DFT results

Compound  Case  Functional  B-O distance in the transition state (breaking bond) [Å]  Magnitude of the transition state's imaginary frequency (rigid slab) [cm-1]  Net Bader charge on the adsorbate in the transition state [e]  Zero-point correction to the forward barrier [eV]
the reaction BH2OC(CH3)(CHC(CH3)(O))* → acac* + BH2* on Co(0001)  acac: acetylacetonate  rev-vdW-DF2  2.02  281  -1.22  -0.04